Computed values

| Formula | Symmetry | Case | Theory | Remark | Electron affinity [eV] | experimental value |
|---|---|---|---|---|---|---|
| CaLa2ThN4(100) surface | I4/mmm, No. 139 | film thickness 5.1 Å | HSEsol | - | 1.30 | - |
| HfH2Se2 | C2/m | (010) surface, 11.4 Å film | LDA | - | 5.00 | - |
| WReS4 | P-1, No. 2 | two-dimensional (2D) nanosheet, 2 ML | r2SCAN+D3(BJ) | - | 5.76 | - |
| BaSrSi | Pnma | (100) surface, 8.4 Å film | HSE06 | - | 1.66 | - |
| CdTe (cadmium(II) telluride) | Pbca, No. 61 | (110) face, film thickness 9.0 Å | PBEsol | - | 4.22 | CdTe (zinc blende, F-43m): electron affinity 4.28 eV (300 K) |
| BaScTe3(001) surface | C2/m, No. 12 | film thickness 8.1 Å | WC | - | 4.13 | - |
| SrI2 (strontium diiodide) | Pbca, No. 61 | (010) face, film thickness 15.2 Å | r2SCAN | - | 2.54 | - |
| MgBrAt | C2/m | sheet, 2 layers | rVV10 | - | 3.34 | - |
| WMoSe2Te2 | Cm, No. 8 | two-dimensional (2D) nanosheet, number of layers: 1 | HSE06+D3 | - | 3.62 | - |
| Ba3Y2O6 | I4/mmm | (101) surface, 12.8 Å film | HSE06 | - | 1.04 | - |
| Pb3CdSeTe3(010) surface | Amm2, No. 38 | film thickness 13.2 Å | PBEsol | doubtful: the cell's symmetry or starting geometry may have kept it from a lower structure | 4.53 | - |
| Cs2MoOCl5(100) surface | I4mm, No. 107 | film thickness 3.6 Å | PBEsol | - | 4.35 | - |
| NaO2Cl(100) surface | C2/c, No. 15 | film thickness 5.8 Å | LDA | - | 2.30 | - |
| CdSn4Te5 | I4/mmm | (110) surface, 9.4 Å film | HSE06 | - | 3.96 | - |
| NiWO4 | P21/c | (001) surface, 7.5 Å film | r2SCAN | doubtful: the cell's symmetry or starting geometry may have kept it from a lower structure | 5.09 | - |
| TiIrO4(110) surface | I41md, No. 109 | film thickness 9.3 Å | LDA | - | 6.81 | - |
| PbCdI4 | C2/m, No. 12 | two-dimensional (2D) nanosheet, number of layers: 1 | SCAN+rVV10 | - | 3.78 | - |
| HfSn2SiO8(001) surface | Immm, No. 71 | film thickness 10.0 Å | rMS-RPBEl | - | 4.80 | - |
| AgAuAl2O4(11-20) surface | P-6m2, No. 187 | film thickness 4.3 Å | HSE12s | - | 3.25 | - |
| BaMg2P2O8(10-11) surface | P-3, No. 147 | film thickness 12.0 Å | HISS | - | 1.35 | - |
| Cu2SiSSe2 | Cmc21 | (100) surface, 5.7 Å film | r2SCAN | - | 3.70 | - |
| Rb2MgHF3 | - | (100) film, about 10 Å thick ({100} on the underlying tetragonal axes), with Tl for the outermost Rb | WC | - | 2.65 | - |
| K2MoO2S2 (potassium dioxodithiomolybdate) | C2/c, No. 15 | (001) face, film thickness 12.3 Å | r2SCAN | - | 3.55 | - |
| Ta2SnO6(010) surface | C2/m, No. 12 | film thickness 7.7 Å | mBEEF | - | 3.14 | - |
| AgInP2Se6 | P-31c, No. 163 | two-dimensional (2D) nanosheet, 4 ML | mBEEF | - | 4.66 | - |
| B3PAsSb | Cm | (010) surface, 8.5 Å film | SCAN | - | 4.76 | - |
| Al2GeTe | I-42d | (110) surface, 14.8 Å film | HSE06 | - | 4.20 | - |
| CaCu2S2(11-20) surface | P-3m1, No. 164 | film thickness 11.5 Å | r2SCAN+D4 | - | 2.40 | - |
| BaTiO3 (barium metatitanate) | C2/c, No. 15 | (001) face, film thickness 11.9 Å | HISS+SOC | - | 1.07 | BaTiO3 (phase not stated): electron affinity 3.82 eV (conduction band minimum relative to vacuum) |
| Li4SrBi2(10-10) surface | R-3m, No. 166 | film thickness 6.9 Å | PBEsol | - | 3.15 | - |
| SrSbO2Cl(100) surface | Cmcm, No. 63 | film thickness 11.3 Å | r2SCAN | - | 3.96 | - |
| Rb2YScS4(11-20) surface | P-3m1, No. 164 | film thickness 7.8 Å | r2SCAN+D3(BJ)-ATM | - | 2.13 | - |